DFT results

formula  space group  system  functional  remark  highest-frequency Γ mode without LO–TO splitting [1/cm]
Ga₄PAsSb₂  Pmm2, orthorhombic  uniaxially strained by -1.5% along [010]  PBEsol  without LO-TO splitting  327